First-principles data

crystal & space group & system & experimental value & theory & remark & result \\
\hline
(11-20)-oriented rhombohedral Bi2 Sb2 Te3 surface & R-3m & 8.7-Å-thick slab & - & r²SCAN & - & average nearest-neighbor distance ⟨d$_{NN}$⟩ 2.891 Å; geometric slab thickness excluding atomic radii 6.481 Å; minimum distance between any two atoms 2.733 Å \\
(001)-oriented orthorhombic Zn3 Zr2 surface & Cmcm & 8.4-Å-thick slab & - & vdW-DF3-opt2 & - & density of states N(E) averaged over approximately E$_{F}$ ± 0.2 eV 1.204 states/eV per atom \\
tetragonal Ge1 Si1 Ta4 & P4/mcc & - & - & r²SCAN & - & density of states N(E) averaged over approximately E$_{F}$ ± 0.4 eV 0.547 states/eV per atom \\
(100)-oriented monoclinic Ga2 In2 S3 Se3 surface & C2 & 14.3-Å-thick slab & - & GGA-PBEsol & - & CBM depth below vacuum 5.39 eV \\
cubic Fe1 Hf1 Ir1 Ti1 & F-43m & neutral Hf-on-Ir antisite, simulation box of 32 atoms & - & GGA-PBEsol & - & density of states N(E) averaged over approximately E$_{F}$ ± 0.4 eV 0.728 states/eV per atom; spin polarisation near the Fermi level 25.61 %; total magnetic moment per cell 5.101 μB; maximum local spin moment 1.224 μB \\
orthorhombic Ag1 Co2 F8 Ga1 & Cmmm & neutral Ga-on-Co antisite, supercell size: 24 atoms, reference: pure elements & - & r²SCAN & not the ground state & formation energy -0.28 eV \\
monoclinic Mo1 O12 Ta4 W1 & C2/m & - & - & HSE & - & maximum local spin moment 2.013 μB \\
orthorhombic Al1 Co1 La1 & Pbcm & Ir at the Co position, sublattice concentration 1/8 & - & GGA-PBEsol & - & substitution energy E$_{sub}$ -1.17 eV \\
Hf4GeSi & P4/mcc & - & - & LDA & doubtful & density of states N(E) averaged over approximately E$_{F}$ ± 0.4 eV 0.459 states/eV per atom \\
(10-10)-oriented fcc Au surface & - & 11.1-Å-thick slab & Au (Fm-3m): work function 4.9 eV (value at 0 K) & GGA-PBEsol & - & work function Φ 5.20 eV \\
(100)-oriented tetragonal Rh5 Ti1 Zn2 surface & I4/mmm & 3.9-Å-thick slab & - & HSE12 & - & computed bandgap energy 0.00 eV \\
Ca1 Cd2 Cu9 & - & thin (100)-oriented layer, roughly 8 angstroms thick & - & HSE & - & work function Φ 4.26 eV \\
inverse Heusler Fe$_{2}$CoGe & - & - & - & SOGGA & - & density of states N(E) averaged over approximately E$_{F}$ ± 0.4 eV 0.665 states/eV per atom; spin polarisation near the Fermi level -4.60 %; maximum local spin moment 2.661 μB \\
(100)-oriented tetragonal Al4 Ni3 Pt1 surface & I4/mmm & 10.3-Å-thick slab & - & GGA-PBEsol & - & work function Φ 4.85 eV \\
monoclinic Al1 As2 Ga7 Sb6 & Pm & neutral Ga monovacancy (site 7 of 7), simulation box of 32 atoms & - & r²SCAN & - & average outward breathing displacement of the defect's nearest neighbours -0.266 Å; largest host-atom relaxation distance 0.351 Å \\
Cd8SSeTe6 & Cm & neutral Cd-on-Te antisite (site 6 of 6), 32-atom cell, from the pure elements & - & LDA & doubtful: it includes the strain energy of another functional's geometry & formation energy 2.83 eV \\
monoclinic Au1 Cs1 I4 O12 & C2 & neutral I monovacancy (site 2 of 2), simulation box of 36 atoms & - & TM & - & total magnetic moment per cell 1 μB; maximum local spin moment 0.332 μB \\
(100)-oriented tetragonal As1 Cu1 Hf1 Si1 surface & P4/nmm & 7.2-Å-thick slab & - & r²SCAN & - & average nearest-neighbor distance ⟨d$_{NN}$⟩ 2.478 Å; geometric slab thickness excluding atomic radii 6.016 Å; minimum distance between any two atoms 2.383 Å \\
monoclinic Ge1 Si1 & P2$_{1}$/m & Ga at the Si position (next to 1 Ge and 3 Si), sublattice concentration 1/16 & Si0.5Ge0.5 (alloy, amorphous): optical gap 1.43 eV (film, hydrogenated a-Si,Ge:H, about 50 at.% Ge, magnetron sputtered, Tauc plot) & GFN1-xTB (tight binding) & - & computed largest energy gap near the Fermi level 0.203 eV; computed gap between the highest occupied and lowest unoccupied levels 0.000 eV \\
Ru3Ir2NiAl2 & P4/mmm & - & - & SevenNet-0 (machine-learned potential) & - & elastic tensor component C$_{44}$ 89.77 GPa; VRH Poisson's ratio 0.367; longitudinal sound velocity v$_{l}$ (polycrystalline) 5.100 km s⁻¹; polycrystalline transverse sound velocity 2.334 km s⁻¹; elastic-constant Debye temperature T$_{D}$ 327.6 K \\
monoclinic Sc$_{2}$O$_{3}$ & - & Pb at the Sc position (site 3 of 3), sublattice concentration 1/12 & - & GGA-PBEsol & - & substitution energy E$_{sub}$ 8.09 eV \\
(111)-oriented cubic Mo1 W1 surface & Fd-3m & 10.9-Å-thick slab & - & LDA & doubtful: it includes the strain energy of another functional's geometry & E$_{surf}$ 3.96 J/m2 \\
cubic Ag1 Ba4 Cu3 Sb4 Sr4 & P-43m & - & - & GGA-PBEsol & - & E$_{f}$ -0.56 eV/atom \\
In2Sn & C2/m & (110) surface, 8.4 Å film & - & SevenNet-0 (machine-learned potential) & - & E$_{surf}$ 0.24 J/m2 \\
KCrS2 & P-3m1 & (11-20) surface, 3.6 Å film & - & r²SCAN & - & work function Φ 3.47 eV \\
monoclinic Cd2 Mg2 Se3 Te1 & Cm & neutral Cd-on-Mg antisite (site 1 of 2), supercell size: 32 atoms, reference: pure elements & - & GGA-PBEsol & - & formation energy 1.18 eV \\
(10-10)-oriented hexagonal Co1 Sn1 surface & P6$_{3}$/mmc & 6.7-Å-thick slab & - & MACE-MPA-0 (machine-learned potential) & - & E$_{surf}$ 1.16 J/m2 \\
hexagonal Br1 F2 Na1 & P6$_{3}$/mmc & Te at the Br position, sublattice concentration 1/8 & - & r²SCAN & - & lattice parameter a 3.733 Å; unit cell dimension c 11.93 Å; ⟨d⟩ from the doped site to its 2 NNs 2.156 Å; ΔV$_{atom}$/V$_{atom}$ 0.733 % \\
rhombohedral Cr1 Cs1 Se2 & R-3m & neutral Se monovacancy, simulation box of 52 atoms & - & r2SCAN+rVV10 & - & total magnetic moment per cell 41 μB; maximum local spin moment 3.487 μB \\
(010)-oriented monoclinic Se4 Ta2 Ti1 surface & C2/m & 8.5-Å-thick slab & - & HISS & - & IP 4.71 eV \\
tetragonal Au1 Mg4 Sc5 & P4/mmm & neutral Mg monovacancy (8-fold site), simulation box of 40 atoms & - & BLYP & - & density of states N(E) averaged over approximately E$_{F}$ ± 0.4 eV 1.157 states/eV per atom \\
Ti3Rh2Pd & P4/mmm & (101) surface, 11.2 Å film & - & HSE12s & doubtful: it includes the strain energy of another functional's geometry & E$_{surf}$ 1.86 J/m2 \\